Computed values

At the r2SCAN+rVV10 level, tetrakis(dimethylamido)hafnium adsorbed on a full inhibitor layer of 1,3-dimethylimidazol-2-ylidene (bound by IMe → C5H7N2* + ½ H2; 3.8 per nm²) on Ru(0001) (clean surface) (1.57 nm² surface unit cell) shows a min. d(H···H) between adsorbate and inhibitor of 2.09 Å, an elevation of the precursor's Hf above the highest non-hydrogen atom of the undisturbed layer of 3.7 Å and a total Bader charge of the adsorbed molecule of -0.01 e.